monoclinic Ti3IrSi4 (space group Pm), -0.8% (001) biaxial strain
functional: PET-OMat-S (machine-learned potential)
volume: 14.4 Å³ per atom